We ran rev-vdW-DF2 on the band of the O-H stretch of hydrogen-bonded OH bonded to Si (the higher in wavenumber of 2 such; one mode per cell) at the reacting site after the step O-Ru(C5H5)(CO)2* + H2O → O-Ru(OH)(CO)2* + CpH (earlier: RuCpEt(CO)2 binds at O-H and loses Et as C2H6) on hydroxylated α-cristobalite SiO2(101) (single silanols, 4.9 OH/nm²) (A_cell = 1.6 nm²) (remark: the product may have lower forms) and found that its average interatomic distance in the bonds that stretch is 0.984 Å.